{"compound": "GaAl₂S₃", "space_group": "C2/m", "method": "HSE06+D3", "calculated smallest direct gap [eV]": 2.986}
{"compound": "CaCePd2As2", "space_group": "Pmma", "system": "-2.4% uniaxial strain along [001]", "method": "r2SCAN", "density of states within about 0.4 eV of the Fermi level [states/eV per atom]": 0.538, "spin polarisation near the Fermi level [%]": 42.27, "largest spin moment on one atom [μB]": 0.748}
{"compound": "Na4LiI5", "space_group": "R-3m", "system": "-1% biaxial strain in the (11-20) plane", "method": "SevenNet-l3i5 (machine-learned potential)", "energy relative to the unstrained cell [meV/atom]": 0.594, "mean in-plane stress, positive in tension [GPa]": -0.289}
{"compound": "PbS₂O₈", "space_group": "C2/m", "method": "r²SCAN+rVV10", "formation energy [eV per atom]": -1.22}